Simulation summary

We ran r²SCAN on ordered CaNi$_{2}$P$_{0.5}$As$_{1.5}$ in C222, #21 and found that its cell parameter a is 5.752 Å, its b-axis length is 5.776 Å and its c lattice constant is 9.472 Å. When the Cd2 K2 O4 Sr1(010) surface in C2/m, #12 (7.4 Å thick film) is calculated with HISS, the E$_{vac}$ − E$_{CBM}$ is 1.70 eV. We ran r2SCAN-L on Au12 Cr2 Mo1 in I4/m, #87 and found that its density of states N(E) averaged over approximately E$_{F}$ ± 0.4 eV is 0.556 states/eV per atom, its spin polarisation in the vicinity of the Fermi level is 44.76 % and its max. atomic spin moment m$_{s}$ is 3.757 μ_B. We ran GGA-PBEsol on a neutral N vacancy defect (v$_{N}$) (next to 3 In and 1 Sc) in Al1 In1 N3 Sc1 in P3m1, #156 (pure-element reservoirs, 48-atom supercell) (remark: doubtful: it includes the strain energy of another functional's geometry) and found that its E$_{form}$ is 1.94 eV. We ran GGA-PBEsol on the Co1 Ge2 Ir1(110) surface in P4/mmm, #123 (8.2 Å thick film) and found that its net spin moment is 0.00 μ_B/atom. We ran PET-OMat-S (machine-learned potential) on Pd3NiSi4 in Pm and found that its Hill shear modulus is 54.95 GPa, its VRH Young's modulus is 146.6 GPa, its maximum phonon frequency at Γ (simulation cell) is 388.1 cm^-1, its ν (Hill average) is 0.334, its longitudinal sound speed in the polycrystalline material is 5.568 km s⁻¹ and its shear sound speed (polycrystalline) is 2.782 km s⁻¹. When the Al1 Se2 Y4(110) surface in Cmcm, #63 (7.6 Å thick film) is calculated with r²SCAN, the mean nearest-neighbour (NN) spacing is 2.796 Å, the vertical distance between the film's topmost and bottommost nuclei is 7.178 Å and the separation of the closest pair of atoms is 2.747 Å. When the Al2 Ru1(100) surface in Fddd, #70 (10.6 Å thick film) is calculated with SevenNet-l3i5 (machine-learned potential), the surface energy σ is 1.89 J m⁻². When Cu3Au-type Pt$_{3}$Pb is calculated with HSE, the ν (Hill average) is 0.379, the longitudinal sound speed in the polycrystalline material is 3.706 km s⁻¹, the shear sound speed (polycrystalline) is 1.637 km s⁻¹ and the Debye temperature from elastic constants is 214.1 K. When the La6 Ru2 Zn1(010) surface in C2/m, #12 (10.5 Å thick film) is calculated with BEEF-vdW, the density of states N(E) averaged over approximately E$_{F}$ ± 0.2 eV is 1.091 states/eV per atom. As measured, CrB (Cmcm) has a work function of 3.03 eV (298 K). We ran LDA on the orthorhombic CrB(100) surface (5.8 Å thick film) and found that its E$_{vac}$ − E$_{F}$ is 4.67 eV. When Co1 Cu1 P2 Sr2 in P-6m2, #187 is calculated with optB88-vdW, the density of states N(E) averaged over approximately E$_{F}$ ± 0.4 eV is 0.598 states/eV per atom, the spin polarisation in the vicinity of the Fermi level is -33.81 % and the max. atomic spin moment m$_{s}$ is 0.867 μ_B.